{"formula": "BaLa11", "sg": "P-3m1", "xc": "r2SCAN+rVV10", "remark": "the magnetic order is undecided", "net magnetization [Bohr magnetons per atom]": 0.04}
{"formula": "monoclinic strontium selenite", "sg": "P2_1/m", "xc": "r2SCAN+rVV10", "net magnetization [Bohr magnetons per atom]": 0.00}
{"formula": "orthorhombic YFe2Co5B2", "sg": "Cmmm", "xc": "DFT-r2SCAN", "crystal density [g/cm³]": 7.61, "energy above the convex hull of competing phases [meV atom⁻¹]": 110, "cohesive energy (E_coh) [eV atom⁻¹]": 5.19, "DOS at the Fermi level [per eV per atom]": 0.24}
{"formula": "rhombohedral Y4Be3O9", "sg": "R3", "xc": "DFT-r2SCAN", "V/N [Å3/atom]": 11.5}
{"formula": "tetragonal Zr4In2N", "sg": "I4_1/amd", "xc": "DFT-r2SCAN", "bulk modulus [GPa]": 123}
{"formula": "trigonal RhTi4Se8", "sg": "P-3m1", "xc": "DFT-r2SCAN", "remark": "the magnetic order is undecided", "net magnetization [Bohr magnetons per atom]": 0.00}
{"formula": "orthorhombic RhPdP(011) slab", "sg": "Pnma", "xc": "DFT-r2SCAN", "γ_surf [J/m^2]": 1.50}
{"formula": "Na2CeO3", "sg": "C2/m", "case": "neutral Ce vacancy, Ce-rich", "xc": "DFT-r2SCAN", "E_form [eV]": 14.23}
{"formula": "tetragonal BaLaCuTiO6", "sg": "P4/mmm", "xc": "r2SCAN+U", "modulus of rigidity [GPa]": 95, "modulus of elasticity in tension [GPa]": 239}
{"formula": "monoclinic K5NbO5(10-2) slab", "sg": "C2/c", "xc": "DFT-r2SCAN", "γ_surf [J/m^2]": 0.39}
{"formula": "Ni2FeGa", "sg": "P4/mmm", "xc": "DFT-r2SCAN", "crystal density [g/cm³]": 8.66, "energy above the convex hull of competing phases [meV atom⁻¹]": 49, "cohesive energy (E_coh) [eV atom⁻¹]": 4.40, "DOS at the Fermi level [per eV per atom]": 0.39}
{"formula": "MgRe2N4", "sg": "Pnnm", "xc": "DFT-r2SCAN", "ΔEf [eV atom⁻¹]": -0.55}
{"formula": "monoclinic Cs2SrCaBr6", "sg": "P2_1/c", "xc": "PBEsol, at the ground state's structure", "estimated energy of the trivalent cerium 5d state below the bottom of the conduction band [eV]": 1.57}
{"formula": "tetragonal lutetium pyrosilicate", "sg": "P4_32_12", "xc": "an estimate of Ce³⁺'s light (r2SCAN+U ΔSCF and a learned potential's force constants)", "estimated Ce³⁺ Stokes shift [eV]": 0.49, "estimated PL linewidth of each Ce(III) doublet component at T = 300 K [meV]": 285}
{"formula": "monoclinic Pr2C24Br5", "sg": "C2/m", "xc": "r2SCAN+rVV10", "crystal density [g/cm³]": 3.76, "energy above the convex hull of competing phases [meV atom⁻¹]": 70, "DOS at the Fermi level [per eV per atom]": 0.08}
{"formula": "tetragonal CaSnAs2", "sg": "I-42d", "xc": "DFT-r2SCAN", "ε_elec from r2SCAN": 9.16}